Calculated properties

Q: What does DFT-r2SCAN give for tetragonal ZrTaAs (I4/mmm)?
A: The reflectance (450 nm) is 51 %, the reflectance (550 nm) is 57 %, the reflectance (633 nm) is 52 % and the reflectance (650 nm) is 53 %.

Task: estimate the r²SCAN+rVV10 result for rhombohedral BaSrNiGa (R3m).
Answer: reflectance (450 nm) 51 %, reflectance (550 nm) 56 %, reflectance (633 nm) 61 % and reflectance (650 nm) 61 %